[ωB97M(2)//PBE0-D3(BJ)] gas-phase reaction Bi(OMe)3 → BiH(OMe)2 + HCHO (remark: not checked against measurements): reaction enthalpy at 298 K = 129.9 kJ/mol